| formula | symmetry | method | remark | energy of mixing from NaLiTiCrSe4 and KLiTiCrSe4 in the P2/m structure [meV/atom] |
|---|---|---|---|---|
| ordered K0.5Na0.5LiTiCrSe4 | C2/m, monoclinic | WC | doubtful: it includes the strain energy of another functional's geometry | 4.386 |